Q: What does r2SCAN give for Y2Cu3Al5 in Ibam?
A: The magnetic moment per atom is 0.00 Bohr magnetons per atom.

Q: What does r2SCAN+rVV10 give for Ba2YInSe5 in Cmc21?
A: The magnetic moment per atom is 0.00 Bohr magnetons per atom.

Task: estimate the HSEsol result for CaMg15Cd8Te8Se16 in P1.
Answer: magnetic moment per atom 0.00 Bohr magnetons per atom

Q: What does r2SCAN give for YCrO4F in C2/m?
A: The magnetic moment per atom is 0.00 Bohr magnetons per atom.

Task: estimate the HSE06+D3 result for Cu2ZnGeTe2S2 in C2.
Answer: magnetic moment per atom 0.00 Bohr magnetons per atom

Q: What does HSE06 give for Ba5Nb2O10 in Cmc21?
A: The magnetic moment per atom is 0.00 Bohr magnetons per atom.

Q: What does r2SCAN+rVV10 give for Ga3AsTe2Se in Cm?
A: The magnetic moment per atom is 0.00 Bohr magnetons per atom.

Task: estimate the r2SCAN+rVV10 result for Hg4Se3S in P3221.
Answer: magnetic moment per atom 0.00 Bohr magnetons per atom